Calculated properties

When MgTiNi in #129 (temperature: 300) is calculated with Boltzmann equation in r²SCAN (remark: without scattering by electrons; metallic, and in good metals electrons carry most of the heat; the lattice part leaves out scattering by electrons, so may be too high), the average κ_L at 300 K (BTE, r2SCAN) is 6.09 W m-1 K-1, the minimum over directions of the lattice thermal conductivity κ_l at 300 K from r2SCAN Boltzmann transport is 2.84 W m-1 K-1 and the ratio of maximum to minimum directional lattice thermal conductivity at 300 K from the Boltzmann transport equation with the r2SCAN functional is 2.71.